Simulation summary

Q: What does r²SCAN+rVV10 give for a free-standing wurtzite (P6_3mc) AlN(0001) slab with 6 cation layers (2×2 supercell, 3 F⁻ adsorbed on the positive surface and as many H⁺ on the negative surface per 33 Å² cell) (remark: not checked against measurements)?
A: The bulk-normalized polar displacement at the slab center (component along the bulk polarization) is 104 %, the size of the in-plane polar shift between the cation and anion sublattices in the middle of the film is 0.000 Å and the surface-normal component of the polar displacement at mid-thickness (cations vs. anions, toward the positive face) is 0.613 Å.